LuWN3 (P21/m) by r²SCAN → formation energy -1.19 eV/atom
Pb$_{3}$GeSn$_{2}$S$_{2}$Se$_{4}$ (Amm2, #38) by r²SCAN → formation energy -0.48 eV/atom
Na2ZnGeS3Te (Cm) by HSE06 → formation energy -0.78 eV/atom
magnesium lead iron sulfide (MgPb$_{2}$Fe$_{2}$S$_{5}$) (R3m, #160) by optB86b-vdW (remark: doubtful: it includes the strain energy of another functional's geometry) → formation energy -0.59 eV/atom
aluminum telluride (Al$_{2}$Te$_{5}$) (Cmc2$_{1}$, #36) by BEEF-vdW → formation energy -0.32 eV/atom
cesium rubidium iodide (CsRb$_{2}$I$_{3}$) (P-3m1, #164) by TM → formation energy -1.72 eV/atom
Al$_{4}$TeSe$_{3}$At$_{4}$ (P1, #1) by r2SCAN+D3(BJ) → formation energy -0.83 eV/atom
sodium hafnium bromide (Na$_{2}$HfBr$_{6}$) (C2/m, #12) by HSE06 (remark: doubtful: it includes the strain energy of another functional's geometry) → formation energy -1.69 eV/atom